First-principles data

| Crystal | Space group | Case | Method | Remark | Result |
|---|---|---|---|---|---|
| Li2Ag | P6/mmm | on the lattice of Li2Pd | WC | - | density of electronic states g(E) within roughly 0.2 eV on either side of the Fermi level 0.330 states/eV per atom; average band velocity magnitude at EF 7.570 10⁵ m/s |
| SnPt2S2Te3Se | - | sheet, -1.2% uniaxial strain along a shortest lattice vector | r2SCAN | doubtful | ionization energy 5.53 eV |
| platinum silicide | P6₃mc, no. 186 | - | r2SCAN | - | incompressibility 116 GPa |
| Ga | Cmce | +0.5% biaxial strain in the (100) plane | PBE | doubtful: the k-mesh, or the interpolation on it, may be too coarse | E(ε) − E(0) 0.384 meV/atom; mean in-plane stress (negative in compression) 0.468 GPa |
| AuInTe2 | P-6m2 | at 2 GPa | LDA | - | density of electronic states g(E) within roughly 0.4 eV on either side of the Fermi level 0.455 states/eV per atom |
| ScCu₂InO₄ | P2/m, no. 10 | +1% biaxial (001) strain at constant perpendicular cell length | mBJ | - | electron band mass 0.73 m₀ |
| Pb₇S₄Se₃ | R3̄m, no. 166 | R3̄m atomic arrangement with 14% mixed pairs | PBE | - | calculated density 7.619 g/cm3; avg. NN distance rNN 3.040 Å; unit cell dimension a 4.307 Å; unit-cell parameter c 73.88 Å |
| ordered PbHf₀.₅Ti₀.₅O₃ | P4mm, no. 99 | - | PBE | - | θD from elastic constants 297.5 K |
| La₃TiAl₂O₉ | P4/mmm, no. 123 | - | vdW-DF | doubtful: it includes the strain energy of another functional's geometry | ΔHf -3.42 eV per atom |
| PbRe₂O₆ | R3̄m, no. 166 | uniaxial strain ε = -2.4% along [0001] | PBE | doubtful | E(ε) − E(0) 10.46 meV/atom |
| ordered BaCd₀.₅Hg₀.₅S₂ | Pmn2₁, no. 31 | - | MACE-MPA-0 (machine-learned potential) | - | incompressibility 33 GPa |
| B2 AuCd | Pm3̄m, no. 221 | - | r²SCAN+rVV10 | - | density of electronic states g(E) within roughly 0.2 eV on either side of the Fermi level 0.235 states/eV per atom; average band velocity magnitude at EF 15.80 10⁵ m/s |